Calculated properties

(111) BaTiO3/CaTiO3 perovskite SL, repeating sequence of 1 then 1 cation planes, unstressed cell; DFT (PBEsol) (remark: not checked against measurements); E_form from 0.5 perovskite-type BaTiO3 and 0.5 perovskite-type CaTiO3 197.0 meV per formula unit